formula & space group & functional & energy of formation [eV per atom] \\
\hline
ordered Ge0.5Si0.5O2 & Cmmm, orthorhombic & PBE & -2.0 \\